Simulation summary

Formula	Case	Functional	Remark	Indium-115 isotropic HFC constant [MHz]	Anisotropic ¹¹⁵In hyperfine interaction constant b (A∥ = a + 2b) [MHz]
bixbyite In2O3	indium vacancy (V_In), charge +2, spin 3/2, on the In site with 6 O at a mean 2.19 Å, about C2 symmetry, nucleus: In with 6 O at 2.13 to 2.23 Å, 2.18 Å from the atom with the most spin, mean of 2 alike	PBEsol on HSE06 geometries	a lower, rearranged state exists; the state is in doubt; the ground state is unsure; not a gapped ground state in this method; the isotropic part lacks core polarization	-36.3	-0.54